First-principles data

8H-SiC (P63mc) by HSE06+BSE => real part of the complex refractive index at 589 nm with excitonic effects 2.724 [measured: SiC (α, wurtzite, P63mc): refractive index 2.7 (at 420 nm, close to bandgap wavelength)]
trigonal GaSiO3 (#162) by HSE06+BSE => real part of the complex refractive index at 589 nm with excitonic effects 1.905
Mg2Zn3S5 (Imm2) by HSE06+BSE => real part of the complex refractive index at 589 nm with excitonic effects 2.396
orthorhombic Hf2N2S (#71), uniaxial [010] strain of -3.6% by HSE06+BSE => real part of the complex refractive index at 589 nm with excitonic effects 2.863